Computed values

| compound | symmetry | case | theory | remark | result |
|---|---|---|---|---|---|
| Ca8PtN4 | F-43m | - | r2SCAN meta-GGA | without LO-TO splitting | maximum zone-center phonon frequency (no LO-TO splitting) 484 cm^-1 |
| NbNi3 | Pmmn | - | r2SCAN meta-GGA | without LO-TO splitting | maximum zone-center phonon frequency (no LO-TO splitting) 268 cm^-1 |
| Hf7TiO16 | P-1 | mobile electrons | HSE06 hybrid DFT | The electrons are so heavy that they may hop rather than move in bands, which the calculation assumes | Seebeck coefficient α for a doping density of 1e+18/cm³ at 300 K -757 μV K⁻¹; Seebeck coefficient α for a doping density of 1e+19/cm³ at 300 K -559 μV K⁻¹; Seebeck coefficient α for a doping density of 1e+20/cm³ at 300 K -360 μV K⁻¹; Seebeck coefficient α for a doping density of 1e+21/cm³ at 300 K -159 μV K⁻¹ |
| EuClF | P4/nmm | T = 300 K | r2SCAN meta-GGA | - | a-axis phonon thermal conductivity κph 3.5 W/mK; lattice thermal conductivity along the b axis 3.5 W/mK; lattice thermal conductivity along the c axis 1.9 W/mK |
| alpha-NbO(PO4) | - | valence-band holes | HSE06+SOC | - | Seebeck coefficient α for a doping density of 1e+18/cm³ at 900 K 857 μV K⁻¹; Seebeck coefficient α for a doping density of 1e+19/cm³ at 900 K 659 μV K⁻¹; Seebeck coefficient α for a doping density of 1e+20/cm³ at 900 K 460 μV K⁻¹; Seebeck coefficient α for a doping density of 1e+21/cm³ at 900 K 263 μV K⁻¹ |
| Y2CuP2O | C2/m | - | r2SCAN meta-GGA | may be too low, without LO-TO splitting | upper limit of the phonon spectrum 512 cm^-1 |
| ScGaCr2O6 | R3 | - | r2SCAN+U | - | r.m.s. amplitude of thermal vibration of O along the c-axis at T = 298 K 0.069 Å; 298 K rms displacement ⟨u_⊥c²⟩^(1/2) of oxygen atoms 0.064 Å |
| Sc4SeS5 | C2/m | valence-band holes | r2SCAN+SOC | The undoped crystal's own electrons and holes change the coefficient by 10 μV/K or more up to 10¹⁹ per cm³ at 600 K and up to 10²⁰ at 900 K, and the second set's often at heavier doping and lower temperature too. Those values, of which some even have their sign reversed, hang on the gap, and on giving electrons and holes the same relaxation time. r2SCAN usually makes a gap too narrow. HSE06 gives these bands a gap of 0.95 eV | Seebeck coefficient α for a doping density of 1e+18/cm³ at 900 K -136 μV K⁻¹; Seebeck coefficient α for a doping density of 1e+19/cm³ at 900 K -48 μV K⁻¹; Seebeck coefficient α for a doping density of 1e+20/cm³ at 900 K 281 μV K⁻¹; Seebeck coefficient α for a doping density of 1e+21/cm³ at 900 K 154 μV K⁻¹ |
| BaAu2GeSe2S2 | C2 | - | HSE06+SOC | - | undoped Seebeck coefficient at 900 K in the density-of-states scattering model 65 μV K⁻¹ |
| YAl3O6 | C2/c | at 600 K | r2SCAN meta-GGA | - | median mean free path of heat-carrying phonons 14 nm; v_median of heat-carrying phonons 4.3 km s⁻¹; τ_median of heat-conducting phonons 3.0 ps |
| PdV2O6 | C2/c | - | HSE06+SOC | - | undoped Seebeck coefficient at 900 K in the density-of-states scattering model 332 μV K⁻¹ |
| Nb4VS8 | P63/mmc | - | DFT (PBEsol) | - | plasma frequency of the majority-spin carriers 1.1 eV; majority-spin electronic density of states N_↑(EF) 0.23 per eV per atom; majority-spin electron–phonon coupling constant λ 0.31; λtr (majority spin) 0.34; ωp for minority-spin electrons 1.4 eV; density of states at the Fermi energy in the minority spin channel 0.12 per eV per atom |
| SrHfO3 | R-3c | electrons | HSE06+SOC | - | Seebeck coefficient α for a doping density of 1e+18/cm³ at 600 K -586 μV K⁻¹; Seebeck coefficient α for a doping density of 1e+19/cm³ at 600 K -391 μV K⁻¹; Seebeck coefficient α for a doping density of 1e+20/cm³ at 600 K -215 μV K⁻¹; Seebeck coefficient α for a doping density of 1e+21/cm³ at 600 K -91 μV K⁻¹ |
| FeZr6Cl15 | Im-3m | - | r2SCAN+rVV10 | - | calculated band gap Eg 0.05 eV |
| BaAg2SiSe2S2 | C2 | - | r2SCAN+rVV10 | - | mean Ag on-site force constant 51 N/m; mean Ba on-site force constant 62 N/m; mean Si on-site force constant 271 N/m; mean Se on-site force constant 127 N/m; mean S on-site force constant 130 N/m |
| C15 LaIr2 | - | - | PBEsol+SOC | - | temperature coefficient of resistivity at 300 K 0.35 % per K; specific electrical resistance at 77 K 23 uOhm cm; ρ_wire (8 nm, 300 K, best of three axes) 150 uOhm cm; 300 K current-weighted mean free path of conduction electrons 2.8 nm; Drude momentum relaxation time at 300 K 8.3 fs; electronic thermal conductivity LσT at 300 K (Wiedemann–Franz) 6.3 W/mK |
| Sr2MnZrO6 | Fm-3m | - | r2SCAN+U | has imaginary modes | phonon ω_min (imaginary modes negative) -91 cm^-1; upper limit of the phonon spectrum 830 cm^-1 |
| Sr3V2H2O5 | Immm | - | r2SCAN meta-GGA | - | volume 12.3 Å³ per atom |
| IrMoO6 | P21/c | - | r2SCAN meta-GGA | has imaginary modes | phonon ω_min (imaginary modes negative) -57 cm^-1 |
| hexagonal PtSn | - | - | r2SCAN meta-GGA | - | ħω_max 25 meV |
| BeAl2S4 | I-42m | T = 300 K | r2SCAN meta-GGA | - | cubic anharmonicity of the forces at classical thermal amplitudes as a percentage of the harmonic term 15; four-phonon percentage of the total scattering rate of heat-carrying phonons 5; percentage of lattice thermal conductivity from wave-like tunnelling 0.00 |
| Sr5Ge2N6 | C2/c | at 300 K | r2SCAN meta-GGA | - | phononic part of the thermal conductivity 1.1 W/mK; isotopically pure lattice thermal conductivity 1.1 W/mK; lattice thermal conductivity at a grain size of 100 nm 1.1 W/mK; phonon thermal diffusivity 0.57 mm²/s; isochoric heat capacity per unit volume 1.96 MJ/(m³ K); heat-capacity-weighted mean anharmonic linewidth relative to frequency (%) 3.9 |
| SrYAgSeS2 | Cmcm | holes | r2SCAN+SOC | - | Seebeck coefficient α for a doping density of 1e+18/cm³ at 900 K 706 μV K⁻¹; Seebeck coefficient α for a doping density of 1e+19/cm³ at 900 K 508 μV K⁻¹; Seebeck coefficient α for a doping density of 1e+20/cm³ at 900 K 313 μV K⁻¹; Seebeck coefficient α for a doping density of 1e+21/cm³ at 900 K 131 μV K⁻¹ |
| KFe2Se3 | Cmcm | - | r2SCAN and HSE06 | - | frequency ω of the strongest infrared-active mode 246 cm^-1; IIR of the strongest band 338 km/mol; total infrared absorption intensity 663 km/mol; frequency of the highest polar LO mode 314 cm^-1 |
| wollastonite (CaSiO3) | P-1 | - | r2SCAN meta-GGA | - | 1D u_rms(Ca) at 0 K 0.047 Å; 1D u_rms(Si) at 0 K 0.041 Å; 1D u_rms(O) at 0 K 0.058 Å |
| Ni6PdO8 | Fm-3m | - | HSE06 hybrid DFT | - | electronic dielectric constant 5.20; refr. index 2.28; linear birefringence 0.000; electronic zero-frequency reflectivity R(0) 0.152; electronic polarizability 20.6 Å³ per formula unit |
| LaCuTeS | P21/c | - | r2SCAN+SOC | The undoped crystal's own electrons and holes change the coefficient by 10 μV/K or more up to 10¹⁸ per cm³ at 600 K and up to 10¹⁹ at 900 K, and the second set's often at heavier doping and lower temperature too. Those values hang on the gap, and on giving electrons and holes the same relaxation time. r2SCAN usually makes a gap too narrow. HSE06 gives these bands a gap of 0.87 eV | Seebeck coefficient S of the undoped material in its most conductive direction at 300 K -276 μV K⁻¹; Seebeck coefficient S of the undoped material in its most conductive direction at 600 K -211 μV K⁻¹; Seebeck coefficient S of the undoped material in its most conductive direction at 900 K -158 μV K⁻¹; Seebeck coefficient α without doping (second most conductive axis, T = 300 K) 152 μV K⁻¹; Seebeck coefficient α without doping (second most conductive axis, T = 600 K) 38 μV K⁻¹; Seebeck coefficient α without doping (second most conductive axis, T = 900 K) 8 μV K⁻¹ |
| Zn2SiSe4 | I-42m | T = 600 K | r2SCAN meta-GGA | - | a-axis phonon thermal conductivity κph 3.0 W/mK; lattice thermal conductivity along the b axis 3.0 W/mK; lattice thermal conductivity along the c axis 4.5 W/mK |
| Al(SO4)F | C2/c | T = 300 K | r2SCAN meta-GGA | - | frequency ω at which the normalized cumulative κL reaches 50% 119 cm^-1; frequency ω at which the normalized cumulative κL reaches 90% 380 cm^-1 |
| DyPdIn | P-62m | - | r2SCAN meta-GGA | - | median phonon energy weighted by contribution to the resistivity at 77 K 9.5 meV |
| Ba2IrO6 | P63mc | - | r2SCAN meta-GGA | - | closest Ir–O contact distance 1.86 Å; closest Ba–O contact distance 2.82 Å |
| montroydite (HgO) | Pnma | mobile electrons | r2SCAN+SOC | - | Seebeck coefficient α for a doping density of 1e+18/cm³ at 600 K -669 μV K⁻¹; Seebeck coefficient α for a doping density of 1e+19/cm³ at 600 K -471 μV K⁻¹; Seebeck coefficient α for a doping density of 1e+20/cm³ at 600 K -273 μV K⁻¹; Seebeck coefficient α for a doping density of 1e+21/cm³ at 600 K -82 μV K⁻¹ |